First-principles data

PET-OMat-S+D3(BJ) (machine-learned potential) gives a S dopant on a Cl site (S_Cl) in a sheet of HfLi2Cl6 (1 of 24 replaced) a substitution energy of 2.7 eV. DFT (PBEsol) gives an Y dopant on a Hf site (Y_Hf) (next to 9 Hf, 1 Mo and 4 Pd) in PdMoHf4 in P4/mmm, no. 123 (1 of 16 replaced) a substitution energy of 0.4 eV. MACE-MPA-0 (machine-learned potential) gives a Cr dopant on a Cu site (Cr_Cu) in B2 CuPd in Pm-3m, no. 221 (1 of 16 replaced) a substitution energy of 0.1 eV. MS1 predicts that a Bi dopant on a Sn site (Bi_Sn) in SnSi3Ge4 in Fmm2, no. 42 (1 of 4 replaced) (remark: doubtful: it includes the strain energy of another functional's geometry) has a substitution energy of 1.1 eV. OFR2 gives an Au dopant on a Ni site (Au_Ni) (site 1 of 2) in AlCuNi2 in I-4m2, no. 119 (1 of 16 replaced) (remark: doubtful: it includes the strain energy of another functional's geometry) a substitution energy of 0.4 eV. r2SCAN meta-GGA gives a Cd dopant on a Na site (Cd_Na) (site 1 of 2) in YAcNa2Se4 in P2/m, no. 10 (1 of 8 replaced) a substitution energy of 2.7 eV. HSE06 hybrid DFT predicts that a Sb dopant on a Ta site (Sb_Ta) in hexagonal Ta2N in P-31m, no. 162 (1 of 18 replaced) has a substitution energy of 4.5 eV. r2SCAN+D3(BJ)-ATM predicts that an I dopant on a S site (I_S) (next to 4 Cd) in HgCdS2 in P3m1, no. 156 (1 of 16 replaced) has a substitution energy of 1.0 eV. optB88-vdW predicts that As substituting for Te (site 2 of 3) in 1T'-TaTe2 in C2/m (1 in 18) (remark: doubtful: it includes the strain energy of another functional's geometry) has a substitution energy of 0.4 eV. r2SCAN meta-GGA predicts that a Si dopant on a P site (Si_P) (next to 4 Al) in AlGaPSb in P-4m2, no. 115 (1 of 8 replaced) has a substitution energy of 2.0 eV. r2SCAN meta-GGA predicts that Bi substituting for Sn in Cu10Sn3 in P63/m (1 in 6) has a substitution energy of 1.1 eV. MACE-MPA-0 (machine-learned potential) predicts that a Fe dopant on an Ir site (Fe_Ir) (next to 6 Hf, 4 Ir and 2 Mg) in Ir6Hf5Mg in C2/m, no. 12 (1 of 12 replaced) has a substitution energy of 1.2 eV.